{"compound": "IrNi", "space_group": "Pmmn", "system": "on the lattice of IrRh", "method": "HSE", "calculated band gap [eV]": 0.00}